{"formula": "Si(001) 2x1 (rest of the surface covered with H)", "case": "reaction AlCl3(g) → AlCl2* + Cl* (dissociative adsorption) at the two atoms of one dimer (bare Si and bare Si), simulation cell of area 2.36 nm²", "xc": "HSE06-D3(BJ)//r2SCAN+rVV10", "remark": "r2SCAN+rVV10 missed its lab check on barriers; the saddle may be that of another motion", "energy barrier relative to the adsorbed reactants [eV]": 0.17, "TS energy relative to isolated reactants [eV]": -2.33, "activation energy of the backward reaction [eV]": 0.02}